Calculated properties

At the r2SCAN-D4/SMD//B3LYP-D4 level, the aqueous cleavage of the Sc-O bond of Sc(OH)2(H2O)-OSi(OH)3 (a cluster model of a silicate of Sc) by H2O2 (keeping its O-O bond) (3 further explicit waters, etchant at 1 mol/L, a path on which the metal first binds the new group) (remark: this method missed its lab check; the metal has fewer neighbors than in many solids, so may react far more easily than its film; the metal may hold too few waters; ωB97M-V's barriers on metals are below measured ones; forms with a further bridge, which can be much lower, were left out) shows a Gibbs free energy barrier at 25 °C (largest rise from the reactants or any preceding minimum, including off-path minima) of 48.2 kJ/mol and a common logarithm of the transition-state theory (TST) rate per bond per second in 1 molar etchant at 25 °C of 4.4. According to ωB97M-V/SMD//B3LYP-D4, the aqueous cleavage of the Si-O bond of Si(NH2)3-OSiH3 (a cluster model of silicon oxynitride) by HF2⁻ with NH4⁺ (3 further explicit waters, etchant at 1 mol/L, its parts already together, associative path) (remark: this method missed its lab check; probably overstates the barrier, as another protonated group would leave first) has a Gibbs free energy barrier at 25 °C (largest rise from the reactants or any preceding minimum, including off-path minima) of 95.8 kJ/mol and a log10 of the pseudo-first-order Eyring rate constant per bond in s⁻¹ at 25 °C and 1 mol/L preassociated etchant of -4.0. At the ωB97M-V/C-PCM//B3LYP-D4 level, HBr-mediated Al–As bond scission in the AlAs model cluster Al(OH)2(H2O)-AsH2 in water (3 additional explicit water molecules, 1 M pre-associated etchant, alternative to the lowest pathway found, incoming group binds to the metal first) (remark: this method missed its lab check; the metal has fewer neighbors than in many solids, so may react far more easily than its film; the metal may hold too few waters; ωB97M-V's barriers on metals are below measured ones) shows an activation free energy at 25 °C (largest rise from the reactants or any earlier minimum) of 62.0 kJ/mol. According to ωB97M-V/C-PCM//B3LYP-D4, the aqueous cleavage of the Si-Ge bond of Si(GeH3)(OH)2-GeH3 (a cluster model of SiGe) by HF (6 further explicit waters, etchant at 1 mol/L, associative path) (remark: this method missed its lab check; ωB97M-V's barriers for Ge and SiGe are far above those from measured etch rates) has an activation free energy at 25 °C (largest rise from the reactants or any earlier minimum) of 63.3 kJ/mol and a common logarithm of the transition-state theory (TST) rate per bond per second in 1 molar etchant at 25 °C of 1.7.